Compound, System, Method, Remark, Result
bare RuAl(110) surface, "Cl atom (bonded to Al and 2 Ru of the surface) of reacted HCl (split into Cl (on Al and Ru) and H (on Ru)), coverage 1.00 × 10¹⁴ cm⁻²", r2SCAN ΔSCF on r2SCAN+rVV10 geometries, "its lab check passed, but had no case like this; other products may be lower", "Cl 2p3/2 binding energy (referenced to the Fermi level, calibrated to one measured line) 198.79 eV"
clean monoclinic HfO₂(001) slab, "Cl atom (in BCl2; bonded to B, and to Hf of the surface) of reacted BCl3 (split into BCl2 (on Hf and O) and Cl (on Hf)), coverage 0.95 × 10¹⁴ cm⁻²", HSE06 ΔSCF on r2SCAN+rVV10 geometries, "its lab check passed, but had no case like this; the surface is metastable, as it has a lower form; other products may be lower", "Cl 2p3/2 binding energy (referenced to the vacuum level of the adsorbate-free surface, calibrated to one measured line) 205.23 eV"